First-principles data

Cr₃MnO₈ (#8) / PET-OMat-S (machine-learned potential) (remark: without LO-TO splitting) / ω_max(Γ): 628 cm⁻¹
Rb₂KCu₃Bi₂ (#166) / PBEsol / heat of formation: -0.04 eV atom⁻¹